Calculated properties

compound	case	functional	remark	ionisation energy (polarization's positive face) [eV]	ionisation energy (polarization's negative face) [eV]	electron affinity (polarization's positive face) [eV]	electron affinity (polarization's negative face) [eV]	calculated band gap (counting any surface states) [eV]
free-standing (001) slab of polar orthorhombic (Pca21) HfO2 with 12 cation layers	polar axis along c, 2 H2O adsorbed on each surface and 1 H⁺ transferred from the positive to the negative surface per 26 Å² cell	one-shot HSE06 on r2SCAN+rVV10 orbitals and geometries	not checked against measurements; sensitive to the arrangement of H; the k-mesh can miss a band edge	6.79	5.48	1.96	0.65	4.83